Within r²SCAN, a Zn atom (neighbours O at 1.94, 1.98, 2.00 and 2.05 Å; H at 1.77 Å; nearest metal Zn at 2.71 Å; 1.77 Å from the defect) at interstitial H (charge 0; as H on metal; nearest metals Zn at 1.8 Å, Zn at 1.8 Å, Zn at 1.9 Å, Zn at 2.8 Å and In at 3.2 Å) in a-InZnO (In:Zn = 1:2) (remark: a learned potential made the glass; the isotropic part lacks core polarization; this form is never the stable one in HSE06) is found to have an isotropic ⁶⁷Zn hyperfine coupling of -28.7 MHz, a principal ⁶⁷Zn hyperfine value (smallest in size) of -13.9 MHz, a principal ⁶⁷Zn hyperfine value (middle in size) of -30.6 MHz and a principal ⁶⁷Zn hyperfine value (largest in size) of -41.7 MHz.